{"compound": "La2RuIn8", "space_group": "P4/mmm", "method": "r²SCAN+rVV10", "theoretical band gap [eV]": 0.00}
{"compound": "Pt₂HfGe", "space_group": "Cmcm", "method": "r²SCAN", "density [g/cm³]": 15.99, "energy above competing phases [meV/atom]": 100, "cohesive energy [eV/atom]": 6.30, "states at Fermi level [per eV per atom]": 0.42}
{"compound": "Th3Pd4", "space_group": "R-3", "system": "(3-1-21) surface", "method": "r²SCAN+rVV10", "surface energy [J/m2]": 1.60}
{"compound": "Mg₃Al₄Mo(HPO₄)₄(PO₄)₄·8H₂O(11̄1)", "space_group": "P1", "method": "r²SCAN", "remark": "perhaps lowered by a distortion", "surface energy [J/m2]": 0.60}
{"compound": "BaOTe", "space_group": "P4/nmm", "system": "no spin", "method": "r²SCAN", "volume [Å³/atom]": 27.3}
{"compound": "MnSi₈As₇S₈", "space_group": "P1", "method": "r²SCAN+rVV10", "density [g/cm³]": 3.27, "energy above competing phases [meV/atom]": 177, "cohesive energy [eV/atom]": 3.96}
{"compound": "TiV₃C₂As₂(011̄1)", "space_group": "P3m1", "method": "r²SCAN", "surface energy [J/m2]": 1.87}
{"compound": "MgHgSi₂P₄", "space_group": "I4̄", "method": "G0W0 from r²SCAN", "theoretical band gap by G0W0 [eV]": 2.31}
{"compound": "In₃₂BP₃₁(211)", "space_group": "P4̄3m", "method": "r²SCAN", "surface energy [J/m2]": 0.86}
{"compound": "eta-Mn₃N₂", "space_group": "I4/mmm", "method": "r²SCAN+U", "bulk modulus [GPa]": 130}
{"compound": "Cd₃Zn₁₂CoSe₁₆", "space_group": "I4̄3m", "method": "r²SCAN", "volume [Å³/atom]": 23.7}
{"compound": "rhombohedral LiNbO₃", "space_group": "R3c", "method": "the study of doping limits (r²SCAN, against HSE06's band edges)", "n-type doping limit below the conduction-band bottom [eV]": 0.476, "p-type doping limit above the valence-band top [eV]": 2.12}